Simulation summary

Formula & Symmetry & Case & Theory & Remark & Result & experimental value \\
\hline
breakup of surface-bound I2 into 2 adsorbed I on CoSi$_{2}$(111) terminated by Si & - & - & optB88-vdW//rev-vdW-DF2 & the same calculation in rev-vdW-DF2 missed its lab check; the path may rise further; only an estimate, as no saddle converged & intrinsic activation energy of the surface step, from the adsorbed reactant 0.00 eV; transition-state level on the energy profile, with the gas-phase reactant as zero -1.12 eV & - \\
dissociation of adsorbed CH$_{3}$O into adsorbed CH$_{3}$ and O on Pt(111) & - & - & optB88-vdW//rev-vdW-DF2 & not checked against measurements & ΔE$_{r}$ (each adsorbed species calculated separately) -0.31 eV & - \\
free-standing (010) slab of polar orthorhombic (Pca21) ZrO$_{2}$ with 6 cation layers & - & bulk P along [001], H$_{2}$O surface density of 3 per 27 Å² on each of the two faces & HSE06 on r²SCAN+rVV10 geometries & the same calculation in r2SCAN+rVV10 missed its lab check & γ$_{surf}$ (mean of both faces, relative to the crystal and free H2O at 0 K) -0.33 J/m^2; average adsorption energy E$_{ads}$ per H$_{2}$O molecule, referenced to the clean slab (negative if favourable) -1.158 eV & - \\
rocksalt NbC & Fm-3m, no. 225 & - & DFT (r2SCAN) & - & unit-cell edge length a 4.4818 angstrom & a = 4.461 Å (γ, fcc (rock-salt)) \\
zincblende Si$_{0.5}$Ge$_{0.5}$ & - & interstitial Cu, an ordered alloy, charge 0, spin 1/2, about Td symmetry, nucleus: Ge with 4 Si at 2.40 Å, 4.81 Å from the atom with the most spin, mean of 4 alike & hybrid DFT (HSE06) & probably depends on the cell's size; the isotropic part lacks core polarization & isotropic component of the germanium-73 hyperfine tensor -7.73 MHz; uniaxial part (A∥ − A$_{iso}$)/2 of the Ge-73 hyperfine tensor -0.10 MHz & - \\
one added water molecule (whole or as two hydroxyls) in amorphous Ga-Zn oxide (Ga:Zn = 1:1) & - & charge 0, as two hydroxyls, with O bonded to Zn at 1.93 Å, Zn at 2.00 Å, Zn at 2.10 Å, and O bonded to Zn at 1.90 Å & DFT (r2SCAN) & a learned potential made the glass & ω$_{max}$ of the defect (harmonic, host fixed) 3779 cm^-1; average net Bader charge on that O -1.27 e & - \\
bare TiN(100) & - & C atom (in C3H8N; bonded to 3 H and N) of the adsorbed product of the step Hf(NEtMe)4 → Hf(NEtMe)3* + NEtMe*, coverage 0.86 per nm² & r²SCAN ΔSCF on r²SCAN+rVV10 geometries & not checked against measurements; the product may have lower forms; the hole is probably overscreened in this small cell & core-level C 1s binding-energy shift (relative to C bonded to 3 H and N in gaseous Hf(NEtMe)4, after adding the adsorbate-free surface's work function) -1.77 eV; final-state (screening) part of the C 1s shift (relative to C bonded to 3 H and N in gaseous Hf(NEtMe)4, after adding the adsorbate-free surface's work function) -1.81 eV & - \\
monoclinic P21/c ZrO$_{2}$ with uncompensated V_O on 1.56% of the O sites & - & sharing the in-plane lattice of the polar phase's (001) film at -2% biaxial strain, in the orientation where its own energy is lowest, Zr$_{32}$O$_{63}$ computational cell & r²SCAN+rVV10 & - & mean Born effective charge on Zr atoms 5.27 e; mean Born effective charge on O atoms -2.68 e & - \\
rutile GeO$_{2}$ & P4$_{2}$/mnm, no. 136 & Pb-for-Ge substitution, under the most favourable growth conditions for the dopant, Δμ_Pb = -1.68 eV and Δμ_Ge = -3.25 eV relative to the elemental phases & r²SCAN with HSE06 band edges & not checked against measurements & ΔE$_{f}$(q = 0) with the Fermi energy at the VBM 2.50 eV; defect formation energy at mid-gap 2.50 eV & - \\
a-Si$_{3}$N$_{4}$ surface bearing 4.3 NH$_{2}$ groups and 4.3 NH groups per nm² & - & reaction [C4H10N]H* + RuO4 → [C4H10N]ORuO2(OH)* at a full inhibitor layer of butylamine (bound by BuNH2 → C4H11N*; 1.7 per nm²), less one molecule per cell,, surface cell area 1.16 nm² & rev-vdW-DF2//r²SCAN+rVV10 & not checked against measurements; a higher saddle may lie on the way; a lower path may exist; an unconfirmed saddle; its edge-sharing tetrahedra may be unusually reactive; one patch of a glass that a learned potential made; the adsorbed precursor is ionized, so this holds only at about one per cell; the slab has a lower form & activation barrier from the adsorbed state 1.00 eV & - \\
OH-terminated amorphous SiO$_{2}$ (4.1 OH nm⁻²) & - & reaction OH* + HexSH → C6H13S* + H2O (HexSH = hexanethiol), in-plane cell area 1.45 nm², pressure of the gas 10 Pa & transition-state theory on ωB97M-V//r²SCAN+rVV10 & not checked against measurements; one patch of a glass that a learned potential made; the slab has a lower form & Arrhenius activation energy for desorption of the gaseous product at 250 °C 0.25 eV; log10 of the rate coefficient for desorption of the gaseous product in s⁻¹ at 250 °C 11.9 & - \\
CH2C adsorbed on Ir(111) precovered with 3.9 I per nm² & - & 1.03 nm² cell & rev-vdW-DF2 & - & q$_{ads}$ (Bader) -0.36 e; work function change upon adsorption, ΔΦ -0.03 eV; highest-frequency harmonic mode of the adsorbate 3082 cm^-1 & - \\